the gas-phase reaction ZrBr(OMe)3 → ZrBr(OMe)2 + OMe was studied in PBE0-D3(BJ), where its r(Zr-O), leaving ligand, reactant geometry equals 1.904 Å, its total WMBO to the leaving ligand equals 1.02, its relaxed force constant (1/compliance constant) of the scissile bond equals 405 N/m, its Bader charge of the leaving ligand in the reactant equals -0.63 e and its unrelaxed electronic dissociation energy equals 501 kJ mol⁻¹.

Within PBE0-D3(BJ), the gas-phase reaction ZrF4(OMe2) → ZrF4 + Me2O is found to have a r(Zr-O), leaving ligand, reactant geometry of 2.370 Å, a total WMBO to the leaving ligand of 0.24, a relaxed force constant (1/compliance constant) of the scissile bond of 72 N/m, a Bader charge of the leaving ligand in the reactant of 0.06 e and an unrelaxed electronic dissociation energy of 106 kJ mol⁻¹.

Within PBE0-D3(BJ), the gas-phase reaction Zr(OMe)3(OiPr) → Zr(OMe)3 + OiPr is found to have a r(Zr-O), leaving ligand, reactant geometry of 1.925 Å, a total WMBO to the leaving ligand of 0.96, a relaxed force constant (1/compliance constant) of the scissile bond of 367 N/m, a Bader charge of the leaving ligand in the reactant of -0.66 e and an unrelaxed electronic dissociation energy of 502 kJ mol⁻¹.

the gas-phase reaction Zr(OH)3 → Zr(OH)2 + OH was studied in PBE0-D3(BJ), where its r(Zr-O), leaving ligand, reactant geometry equals 1.923 Å, its total WMBO to the leaving ligand equals 1.01, its relaxed force constant (1/compliance constant) of the scissile bond equals 387 N/m, its Bader charge of the leaving ligand in the reactant equals -0.70 e and its unrelaxed electronic dissociation energy equals 566 kJ mol⁻¹.

the gas-phase reaction Zr(OMe)4(thf) → Zr(OMe)4 + THF (thf: tetrahydrofuran) was studied in PBE0-D3(BJ), where its r(Zr-O), leaving ligand, reactant geometry equals 2.436 Å, its total WMBO to the leaving ligand equals 0.20, its relaxed force constant (1/compliance constant) of the scissile bond equals 44 N/m, its Bader charge of the leaving ligand in the reactant equals 0.03 e and its unrelaxed electronic dissociation energy equals 84 kJ mol⁻¹.

the gas-phase reaction ZrCl(OH)3 → ZrCl(OH)2 + OH was studied in PBE0-D3(BJ), where its r(Zr-O), leaving ligand, reactant geometry equals 1.913 Å, its total WMBO to the leaving ligand equals 1.03, its relaxed force constant (1/compliance constant) of the scissile bond equals 323 N/m, its Bader charge of the leaving ligand in the reactant equals -0.65 e and its unrelaxed electronic dissociation energy equals 547 kJ mol⁻¹.

the gas-phase reaction ZrF(OH)3 → ZrF(OH)2 + OH was studied in PBE0-D3(BJ), where its r(Zr-O), leaving ligand, reactant geometry equals 1.921 Å, its total WMBO to the leaving ligand equals 1.00, its relaxed force constant (1/compliance constant) of the scissile bond equals 313 N/m, its Bader charge of the leaving ligand in the reactant equals -0.67 e and its unrelaxed electronic dissociation energy equals 548 kJ mol⁻¹.

the gas-phase reaction ZrCp(OH)3 → ZrCp(OH)2 + OH was studied in PBE0-D3(BJ), where its r(Zr-O), leaving ligand, reactant geometry equals 1.945 Å, its total WMBO to the leaving ligand equals 0.97, its relaxed force constant (1/compliance constant) of the scissile bond equals 286 N/m, its Bader charge of the leaving ligand in the reactant equals -0.67 e and its unrelaxed electronic dissociation energy equals 521 kJ mol⁻¹.